Formula & Case & Theory & Remark & Desorption energy of the gas-phase product [eV] \\
\hline
α-cristobalite SiO2(101) with 4.9 Cl per nm² & etch step (*O)3SiCl + HCl(g) + H2O(g) → (*O)2SiCl2 + *OH + H2O(g) (HCl breaking the Si-O back bond, with H2O as the proton's relay), 1.63 nm² cell & r2SCAN+rVV10 & not checked against measurements; a better way to the gas may need less & 0.47 \\